{"formula": "O vacancy with added Cl near the interface of orthorhombic Hf0.5Zr0.5O2(100) on amorphous SiO2", "case": "within orthorhombic-phase Hf0.5Zr0.5O2 at a distance of 0.3 Å from interface 1", "xc": "TASK", "remark": "one site in one model; a metastable level in HSE06; includes a wider rearrangement of the stack; the same calculation in HSE06 missed its lab check", "CTL (+3/+2) relative to the o-Hf0.5Zr0.5O2 VBM [eV]": 0.15, "CTL (+2/+1) relative to the o-Hf0.5Zr0.5O2 VBM [eV]": 0.11, "CTL (+1/0) relative to the o-Hf0.5Zr0.5O2 VBM [eV]": 4.83, "CTL (0/-1) relative to the o-Hf0.5Zr0.5O2 VBM [eV]": 3.60}